Calculated properties

Compound, System, Theory, Remark, "log10(r_net / s⁻¹) per site at 150 °C, competing reactions neglected", "log10(r_net / s⁻¹) per site at 250 °C, competing reactions neglected", "log10(r_net / s⁻¹) per site at 350 °C, competing reactions neglected"
clean copper (111) surface, "reaction [C8H17O3P]H* + RuO4 → [C8H17O3P]RuO3(OH)* at a full inhibitor layer of octylphosphonic acid (bound by OctPO3H2 → PC8H18O3* + ½ H2; 5.4 per nm²), less one molecule per cell,, 1.48 nm² cell, gas at 10 Pa", transition-state theory on r2SCAN+rVV10, "not checked against measurements; from a constrained structure, not a true saddle; the rate leaves out the wait in a deeper state, so may be far too fast; the reference layer relaxed to a lower form; the top may be a constrained point on the way into the layer; with estimated vibrations", 2.7, 2.3, 2.0